[LAK on r²SCAN geometries] amorphous InGaZnO4 of low density (5.24 g/cm³), Ga atom (bonded to 4 O; 3.75 Å from the defect) at an O vacancy holding two H (charge 0; as two H on metals; the missing O was bonded to 2 Ga and 1 Zn; nearest metals Ga at 1.9 Å, Zn at 2.1 Å, Ga at 2.2 Å, In at 3.4 Å and Ga at 3.7 Å) (remark: such values missed their lab check; a learned potential made the glass): gallium-71 quadrupolar coupling C_Q = -15.8 MHz
[r2SCAN] a-Ga2O3, Ga atom (bonded to 4 O at 1.82 to 1.97 Å), defect-free, quenched sample 2 (remark: such values missed their lab check; a learned potential made the glass): gallium-71 quadrupolar coupling C_Q = 24.1 MHz, asymmetry parameter η of the electric field gradient tensor = 0.74
[r2SCAN] a-In–Ga–Zn–O with cation ratio In:Ga:Zn = 3:2:1, Ga atom (bonded to 4 O; 3.20 Å from the defect) at an O vacancy holding two H (charge +2; as one H on metal and a hydroxyl; the missing O was bonded to 2 In and 1 Zn; nearest metals In at 1.9 Å, Zn at 2.3 Å, In at 2.6 Å, Ga at 2.9 Å and Ga at 3.3 Å) (remark: such values missed their lab check; a learned potential made the glass): gallium-71 quadrupolar coupling C_Q = -11.3 MHz, asymmetry parameter η of the electric field gradient tensor = 0.61
[r²SCAN with semicore states] a-In–Ga–Zn–O with cation ratio In:Ga:Zn = 1:3:2, Ga atom (bonded to 4 O at 1.82 to 1.86 Å) (the lower in coupling of 2 such), defect-free, quenched sample 2 (remark: such values missed their lab check; a learned potential made the glass): gallium-71 quadrupolar coupling C_Q = -14.1 MHz